NaCl-type barium sulphide; DFT-PBEsol; shear modulus (Hill average) 26.44 GPa; Young's modulus (Hill average) 66.63 GPa; elastic constant C11 105.2 GPa; elastic constant C12 16.80 GPa; elastic constant C44 18.49 GPa
CrVO4-type gallium orthophosphate [Cmcm, No. 63], on the lattice of AlPO4; DFT-PBEsol; shear modulus (Hill average) 89.29 GPa; Young's modulus (Hill average) 224.7 GPa; Poisson's ratio (Hill average) 0.258; longitudinal speed of sound in a polycrystal 7.637 km/s; transverse speed of sound in a polycrystal 4.361 km/s